PBE gives Nb$_{3}$In (No. 225) a mixing energy relative to Nb and In in the Im$\bar{3}$m structure of 114.7 meV per atom.